Ga3BSb4 (No. 115)
functional: LDA
lowest optical phonon frequency at Γ (imaginary shown as negative): 45.42 1/cm